Simulation summary

DFT-r2SCAN gives tetragonal CaGa4Nb2 (I4/mmm, tetragonal) an optical absorption per unit volume of a small spherical particle in water between 400 and 700 nm of 13 μm²/μm³ and an optical absorption per unit volume of a small spherical particle in water between 700 and 1350 nm of 6.9 μm²/μm³.
DFT-r2SCAN predicts that tetragonal Al2LaY2 (P4/mbm, tetragonal) has a ρλ along the worst axis of 30.4 ×10⁻¹⁶ Ω m².